First-principles data

- cluster of 3 Bi atoms on the clean β-Si3N4(0001) surface, lowest flat-lying form: r2SCAN+rVV10 (remark: the surface is metastable, as it has a lower form) closest Bi···Bi contact within the cluster 3.17 Å, shortest distance to a surface N atom 2.21 Å, net Bader charge of the cluster 1.52 e, net Hirshfeld spin moment of the cluster 0.8 μ_B, adhesion energy from a single-point free-cluster reference at the supported geometry (positive if bound) 8.55 eV